Li4 Te8 U1 Y3 (No. 166)
functional: HSE
calculated Eg: 1.10 eV